Calculated properties

clean (111) surface of copper in comparison with amorphous SiO<sub>2</sub> bearing 4.1 OH per square nanometer, initial uptake of tetrakis(ethylmethylamido)hafnium with no inhibitor, precursor at 10 Pa by transition-state theory on rev-vdW-DF2//r2SCAN+rVV10 (no better than guessing on published processes) (remark: this method missed its lab check on sticking probabilities; first steps on ideal surfaces, not a film's selectivity; one patch of a glass that a learned potential made; the slab has a lower form; this approach missed its lab check on selectivity; uptake on Cu(111) may be too high; uptake on SiO2 may be too high) → log10 of the relative uptake rate on Cu(111) versus SiO<sub>2</sub> at 150 °C 0.0, log10 of the relative uptake rate on Cu(111) versus SiO<sub>2</sub> at 250 °C -0.4, log10 of the relative uptake rate on Cu(111) versus SiO<sub>2</sub> at 350 °C -1.5